DFT results

We ran r²SCAN+rVV10 on methoxo(methyl)bis(methylcyclopentadienyl)hafnium adsorbed on bare amorphous HfO2 (1.19 nm² cell) (remark: crowded by its periodic images; one patch of a glass that a learned potential made; the adsorbed molecule has a nearly broken bond) and found that its molecular E_ads, negative for exothermic adsorption is -2.87 eV.